{"compound": "O(ads) on Mo(110) with an existing (CH3)3CN coverage of 2.9 nm⁻²", "system": "1.75 nm² surface supercell", "method": "rev-vdW-DF2", "remark": "this method missed its lab check on clean surfaces", "reaction energy of formation from gaseous H2O and gaseous H2 [eV]": -1.91}
{"compound": "Ru adatom bearing a cyclic C(CH2CH2)CHCHCHCHCH ligand on Ru(10-15)", "method": "rev-vdW-DF2", "remark": "this method missed its lab check", "formation energy referenced to solid Ru and gas-phase CH4 and H2 [eV]": 5.28}